Calculated properties

Q: What does LDA give for a neutral Cu-on-Hf antisite in Cu2HfSe3 in P21/m (24-atom cell) (remark: doubtful)?
A: The computed largest energy gap near the Fermi level is 0.313 eV.

Q: What does PET-OMAD-S (machine-learned potential) give for Hg2Zn4SSe5 in Cm, #8?
A: The ΔHf is -0.5 eV atom⁻¹.